Computed values

compound & symmetry & system & theory & nearest-neighbour Ni–As distance, charge state +1 [Å] & nearest-neighbour Ni–As distance, charge state 0 [Å] \\
\hline
CuAu-ordered GaAlAs2 & P-4m2 & interstitial Ni, an ordered alloy & HSE06 & 2.33 & 2.38 \\